formula; space group; case; theory; result; observed
TaVW6; Cmmm, no. 65; -; PBEsol; minimum optical phonon frequency ω_min at the Γ point (imaginary modes negative) 139.4 1/cm; -
Li2SiO3; Cmc21, no. 36; uniaxial ε_[010] = +3.6%, ε_⊥ = 0; PBEsol; "minimum optical phonon frequency ω_min at the Γ point (imaginary modes negative) 199.9 1/cm; average ε_∞ 2.698; zero-frequency electronic refractive index (directional average) 1.643"; unstrained Li2SiO3 (Cmc21): refractive index 1.584 (at 589 nm, least principal value)
LiVPtZn; F-43m, no. 216; -; LDA; minimum optical phonon frequency ω_min at the Γ point (imaginary modes negative) 195.4 1/cm; -
YFeIn; C2/m, no. 12; -; PET-OMat-S (machine-learned potential); minimum optical phonon frequency ω_min at the Γ point (imaginary modes negative) 70.30 1/cm; -